Simulation summary

Ga₄O₈Si in C2/m was studied in r²SCAN, where its compression modulus equals 186 GPa.
Within r²SCAN, Zn(C₃H₂O₂N₃)(HCO₂) in Pca2₁ is found to have a compression modulus of 14 GPa.
Within r²SCAN, Mg3Co2Ga7 in C2/c is found to have a compression modulus of 84 GPa.
Sc₅Si₃ in P6₃/mcm was studied in r²SCAN, where its compression modulus equals 92 GPa.
CsOCN in Ima2 was studied in r²SCAN, where its compression modulus equals 19 GPa.
Within r²SCAN, CaCu₄Pd in Cmmm is found to have a compression modulus of 112 GPa.
Within r²SCAN, Tl2ZrO3 in Pnma is found to have a compression modulus of 34 GPa.
NTi₆ in P3̄1m was studied in r²SCAN, where its compression modulus equals 140 GPa.
LaMoN3 in C2/c was studied in r²SCAN, where its compression modulus equals 91 GPa.
C40 Ge₂Ta was studied in r²SCAN, where its compression modulus equals 164 GPa.
CdPo in F4̄3m was studied in r²SCAN+rVV10, where its compression modulus equals 37 GPa.
ZnC₄O₄·2H₂O in C2/c was studied in r²SCAN+rVV10, where its compression modulus equals 39 GPa.
Co₃FeMn₄ in Immm was studied in r²SCAN, where its compression modulus equals 150 GPa.
Bi₄O₁₁Ta₂ in P1̄ was studied in r²SCAN, where its compression modulus equals 88 GPa.
Within r²SCAN, Ti3Sn in Cmcm is found to have a compression modulus of 110 GPa.
Al₂Os in I4/mmm was studied in r²SCAN, where its compression modulus equals 206 GPa.
Within r²SCAN, AlGeTa in Fdd2 is found to have a compression modulus of 159 GPa.
Within r²SCAN, FeGe₃Mn₄ in P3̄1m is found to have a compression modulus of 108 GPa.
Within r²SCAN, AlN₃Ti₄ in P6₃/mmc is found to have a compression modulus of 213 GPa. As measured, it has a bulk modulus of 185 GPa (sound velocities).
low-cristobalite GaO₄P was studied in r²SCAN, where its compression modulus equals 19 GPa.
Mn6GeSi in P-6m2 was studied in r²SCAN, where its compression modulus equals 97 GPa.
Within r²SCAN, Te₄Ti₅ in I4/m is found to have a compression modulus of 41 GPa.
Within r²SCAN, InPd₂Ti in Fm3̄m is found to have a compression modulus of 158 GPa.
AlC₂Zr₃ MAX phase in P6₃/mmc was studied in r²SCAN, where its compression modulus equals 150 GPa.